Simulation summary

Calculations on Al on In's site next to N on O's site in bixbyite In2O3 in Ia-3 (charge 0, spin 1/2, on the In site with 6 O at a mean 2.18 Å, about C1 symmetry, nucleus: Al with 5 O at 1.96 to 2.02 Å and 1 N at 2.01 Å, part of the defect, 2.01 Å from the atom with the most spin) with HSE06 (remark: the isotropic part lacks core polarization) yield an isotropic ²⁷Al hyperfine coupling a of -26.6 MHz and an axial ²⁷Al hyperfine coupling b (A∥ = a + 2b) of 0.60 MHz.

Calculations on Ar bound to the Al vacancy in cubic Mo3Al in Pm-3n (Ar coordinated by 12 Mo, vacancy formation energy included, Ar referenced to Ar gas and removed Al to elemental Al) with RPBE on rescaled r2SCAN geometries (remark: not checked against measurements) yield a solution energy (without zero-point energy) of 10.19 eV and a solution energy (with zero-point energy from r2SCAN) of 10.22 eV.